Calculated properties

Formula, Space group, Case, Theory, Remark, Formation energy [eV]
ordered In0.8Ga0.2Sb, I-4, "neutral indium vacancy, 30-atom host supercell, chemical potentials taken from the elemental phases", DFT-PBE, -, 2.42
Zn2MgAs2P4, P-42m, "neutral magnesium vacancy, 36-atom host supercell, chemical potentials taken from the elemental phases", DFT (LDA), -, 2.02
TiVCo2Si2, Pmn21, "neutral Si-on-Co antisite (site 2 of 2), 24-atom cell, from the pure elements", PW91, doubtful: it includes the strain energy of another functional's geometry, 0.81
tantalum disulfide (TaS2), -, "neutral sulfur vacancy in a sheet, 36-atom host supercell, S-rich regime", DFT-PBE, doubtful: it includes the strain energy of another functional's geometry, 2.32
In5Al2As7 (indium aluminum arsenide), Cm, "neutral arsenic vacancy (site 1 of 7), 42-atom host supercell, chemical potentials taken from the elemental phases", PET-OMat-S (machine-learned potential), -, 1.99
ThHf2O6 (thorium hafnium oxide), P-31m, "neutral oxygen vacancy, 27-atom host supercell, chemical potentials taken from the elemental phases", DFT-r2SCAN, doubtful, 7.16
MgSO4, Cmcm, "neutral O vacancy (3-fold site), 36-atom cell, from the pure elements", DFT (LDA), doubtful: it includes the strain energy of another functional's geometry, 3.96
WRe2, P-3m1, "neutral H interstitial, 24-atom cell, W-rich", SevenNet-l3i5 (machine-learned potential), -, 0.33
GaAlP2, P-4m2, "neutral Ga-on-P antisite, 32-atom cell, from the pure elements", DFT-PBEsol, -, 3.18
CuAlTi2O6 (copper aluminum titanium oxide), R3, "neutral lithium interstitial, 40-atom host supercell, chemical potentials taken from the elemental phases", SevenNet-0 (machine-learned potential), -, -0.46
SnO, Pmn21, "neutral O interstitial, under +2.4% of biaxial strain in the (010) plane, 32-atom cell, Sn-rich", DFT-r2SCAN, doubtful: it includes the strain energy of another functional's geometry, 1.50
TaHfC2, P-6m2, "neutral Hf vacancy, 32-atom cell, from the pure elements", optB88-vdW, doubtful: it includes the strain energy of another functional's geometry, 6.53
ordered W0.5Mo0.5S2, P-6m2, "neutral lithium interstitial, 24-atom host supercell, chemical potentials taken from the elemental phases", DFT (LDA), doubtful: it includes the strain energy of another functional's geometry, -0.53
CuPt-ordered In0.5Al0.5P, R3m, "neutral indium vacancy, 28-atom host supercell, chemical potentials taken from the elemental phases", optB88-vdW, doubtful: it includes the strain energy of another functional's geometry, 3.53
Pt3S2Se4, P3m1, "neutral sulfur vacancy (site 1 of 2), 36-atom host supercell, chemical potentials taken from the elemental phases", DFT (LDA), doubtful: it includes the strain energy of another functional's geometry, 2.09
chalcopyrite zinc germanium arsenide, I-42d, "neutral germanium vacancy, 32-atom host supercell, chemical potentials taken from the elemental phases", SevenNet-0+D3(BJ) (machine-learned potential), -, 1.84
TiNbSi4 (titanium niobium silicide), Amm2, "neutral silicon vacancy (site 1 of 4), 30-atom host supercell, chemical potentials taken from the elemental phases", PET-OMAD-S (machine-learned potential), -, 0.45
TaWTe4 (tantalum tungsten telluride), P-6m2, "neutral tellurium vacancy (next to 3 W), 24-atom host supercell, chemical potentials taken from the elemental phases", optB88-vdW, doubtful: it includes the strain energy of another functional's geometry, 2.81
ZrSn3O8, Immm, "neutral O vacancy (site 1 of 3), 24-atom cell, from the pure elements", DFT-PBEsol, -, 4.44
Mg4GeSiO8, P3m1, "neutral Si-on-Mg antisite (site 2 of 2), 28-atom cell, from the pure elements", DFT-PBE, doubtful: it includes the strain energy of another functional's geometry, 5.41
SnGe7, P3m1, "neutral Ge vacancy (site 4 of 7), 32-atom cell, Sn-rich", DFT-r2SCAN, -, 2.48
AgP2BiSe6, -, "neutral phosphorus vacancy (site 1 of 2) in a sheet, 30-atom host supercell, chemical potentials taken from the elemental phases", DFT-r2SCAN, doubtful: it includes the strain energy of another functional's geometry, 3.04
gallium nitride (GaN), P6_3mc, "neutral nitrogen vacancy, in-plane strain: +3.6% biaxial, plane: (0001), cell size: 36 atoms, μ_N at the N-rich limit", DFT-PBE, -, 3.39
GeSi2C3, Cm, "neutral Si vacancy (site 3 of 4), 36-atom cell, from the pure elements", rSCAN, doubtful: it includes the strain energy of another functional's geometry, 1.40
HfSn3O8 (hafnium tin oxide), Cmmm, "neutral hafnium-on-tin antisite (site 2 of 2), 24-atom host supercell, chemical potentials taken from the elemental phases", LAK, doubtful: it includes the strain energy of another functional's geometry, -5.95
IrAgSi2 (iridium silver silicide), Pmn2_1, "neutral iridium vacancy, 32-atom host supercell, chemical potentials taken from the elemental phases", DFT-r2SCAN, doubtful: it includes the strain energy of another functional's geometry, 1.78
Si4GeC3, P-43m, "neutral silicon vacancy, 32-atom host supercell, chemical potentials taken from the elemental phases", PET-OMat-S (machine-learned potential), -, 1.31
LuInScAlO6, R3, "neutral In-on-Al antisite, 40-atom cell, from the pure elements", DFT-PBEsol, -, 3.95
ordered W0.5Mo0.5Se1.25Te0.75, Cm, "neutral tellurium-on-selenium antisite (site 1 of 5), 24-atom host supercell, chemical potentials taken from the elemental phases", rev-vdW-DF2, -, 0.76
AgFeGa4Se8 (silver iron gallium selenide), C2, "neutral native iron interstitial, 28-atom host supercell, chemical potentials taken from the elemental phases", DFT-r2SCAN, doubtful: it includes the strain energy of another functional's geometry, -0.72
HfZrS2Te2, Pm, "neutral H interstitial, 24-atom cell, from the pure elements", PET-OMAD-S (machine-learned potential), doubtful: it includes the strain energy of another functional's geometry, 0.57
AlTa6SiC4, P-6m2, "neutral tantalum vacancy (site 2 of 3), 48-atom host supercell, chemical potentials taken from the elemental phases", r2SCAN+rVV10, doubtful: it includes the strain energy of another functional's geometry, 3.44